DFT results

Compound; Space group; System; Functional; Result
monoclinic Zr2W3Ni; C2; 8 GPa; HSE; D(E) averaged from about 0.2 eV below to about 0.2 eV above EF 0.589 states/eV per atom
orthorhombic NiAgCuAl; Pmmm; +3% biaxial strain in (001), no Poisson relaxation; mBEEF; "D(E) averaged from about 0.2 eV below to about 0.2 eV above EF 0.424 states/eV per atom; average vF 5.989 10⁵ m/s; strain energy per atom 22.05 meV/atom; mean biaxial stress (tension positive) 8.597 GPa"